{"formula": "azurite Cu3(CO3)2(OH)2", "xc": "r2SCAN", "hole mass (along b) [m_e]": 5.9, "hole mass (at 27° from [10−1]) [m_e]": 12, "hole mass (at 12° from [101]) [m_e]": 18}
{"formula": "IrNiGe", "sg": "Pnma", "xc": "r2SCAN", "resistivity times mean free path along worst axis [×10⁻¹⁶ Ω m²]": 18.1, "spin polarisation of current [%]": 19}
{"formula": "Fe4As5O13", "sg": "P-1", "xc": "HSE06", "sizes of the largest moments within atomic spheres (Fe) [μB]": 4.03, "sizes of the largest moments within atomic spheres (O) [μB]": 0.15}
{"formula": "YSmNBr3", "sg": "C2/m", "xc": "r2SCAN+rVV10 shifted to the HSE06 gap", "remark": "4f levels left out", "onset of direct absorption at 1 per μm [eV]": 3.37, "theoretical onset above band gap [eV]": 0.59, "onset of direct absorption at 10 per μm [eV]": 4.83, "direct absorption at 589 nm [per μm]": 0.00, "efficiency of an ideal solar cell 0.5 μm thick by direct absorption [%]": 1.3}